Formula & Theory & Remark & Electronic dielectric constant & Static dielectric constant \\
\hline
glassy As$_{28}$Ga$_{12}$Ge$_{11}$Se$_{49}$ & r2SCAN+rVV10 & a learned potential made the glass & 9.45 & 14.9 \\
glassy Ge$_{0.2}$As$_{0.4}$Se$_{0.4}$ & r2SCAN+rVV10 & a learned potential made the glass & 9.39 & 12.5 \\
amorphous In65Zn35 oxide & r2SCAN+rVV10 & a learned potential made the glass & 4.54 & 16.0 \\
amorphous Zr79Hf21 oxide & r2SCAN+rVV10 & a learned potential made the glass & 4.64 & 23.3 \\
glassy Zn$_{0.8}$Sn$_{0.2}$O$_{1.2}$ & r2SCAN+rVV10 & a learned potential made the glass & 4.31 & 14.0 \\
amorphous Al54B26Si20 oxynitride with 50% N & r2SCAN+rVV10 & a learned potential made the glass & 3.35 & 8.03 \\
glassy La$_2$O$_3$-TiO$_2$ (41.3 mol% TiO$_2$, balance La$_2$O$_3$) & r2SCAN+rVV10 & a learned potential made the glass & 4.40 & 25.6 \\
glassy Ge$_{27}$S$_{21}$Se$_{26}$Te$_{26}$ & r2SCAN+rVV10 & a learned potential made the glass & 7.66 & 11.9 \\
glassy Ge$_{47}$S$_{32}$Se$_{21}$ & r2SCAN+rVV10 & a learned potential made the glass & 9.24 & 17.3 \\
glassy ZrO$_2$-Al$_2$O$_3$-HfO$_2$ (19.8 mol% Al$_2$O$_3$ and 12 mol% HfO$_2$, balance ZrO$_2$) & r2SCAN+rVV10 & a learned potential made the glass & 4.17 & 18.6 \\
glassy La$_2$O$_3$-Ta$_2$O$_5$-Al$_2$O$_3$ (35 mol% Ta$_2$O$_5$ and 25 mol% Al$_2$O$_3$, balance La$_2$O$_3$) & r2SCAN+rVV10 & a learned potential made the glass & 3.97 & 20.5 \\
amorphous Si55K30P15 oxide & r2SCAN+rVV10 & a learned potential made the glass & 2.21 & 5.75 \\
glassy In$_{0.49}$Zn$_{0.26}$Sn$_{0.25}$O$_{1.495}$ & r2SCAN+rVV10 & a learned potential made the glass & 4.39 & 14.6 \\
amorphous Sn13Sb6Ge5Se76 & r2SCAN+rVV10 & a learned potential made the glass & 8.61 & 15.0 \\
glassy Ta$_2$O$_5$-BaO-GeO$_2$-SiO$_2$ (26.2 mol% BaO, 20.7 mol% GeO$_2$ and 15.2 mol% SiO$_2$, balance Ta$_2$O$_5$) & r2SCAN+rVV10 & a learned potential made the glass & 3.51 & 14.6 \\
glassy Al$_{0.9}$Mg$_{0.1}$O$_x$N$_y$ (N/(N+O) = 0.5) & r2SCAN+rVV10 & a learned potential made the glass & 3.54 & 9.51 \\